Q: What does HISS give for nitrogen incorporated in place of oxygen in an amorphous In-Zn-O network (In-to-Zn ratio of 1 to 3) (site: O, original first shell: 3 Zn at 1.95/1.98/2.01 Å + 1 In at 2.22 Å) (remark: a learned potential made the glass; not checked against measurements, and a related check on crystals missed; one site in one model)?
A: The reaction energy Er for occupying the vacant O site from ½N₂ (charge state going from 0 to -1, electron chemical potential at the CBM, negative if downhill) is -1.00 eV and the reaction energy Er for occupying the vacant O site from ½N₂ (charge state going from +2 to -1, electron chemical potential at the CBM, negative if downhill) is -2.70 eV.